DFT results

an independent-particle absorption spectrum (r²SCAN+rVV10, shifted to HSE06's gap) predicts that Cs₂P₃ (Fmmm) has a maximum theoretical power conversion efficiency (PCE) of a solar absorber layer 50 nm thick of 13.5 %, a birefringence at 589 nm of 1.874, a n(589 nm) of 3.38 and a calculated energy of the absorption threshold above the fundamental gap of 0.46 eV.
an independent-particle absorption spectrum (r²SCAN+rVV10, shifted to HSE06's gap) gives K₂NbP₂ (Ibam) a maximum theoretical power conversion efficiency (PCE) of a solar absorber layer 50 nm thick of 16.0 %, a birefringence at 589 nm of 0.891, a n(589 nm) of 2.39 and a calculated energy of the absorption threshold above the fundamental gap of 0.00 eV.
r²SCAN with independent particles and HSE06's gap predicts that BaCuScTe₃ (Cmcm) has a maximum theoretical power conversion efficiency (PCE) of a solar absorber layer 50 nm thick of 8.0 %.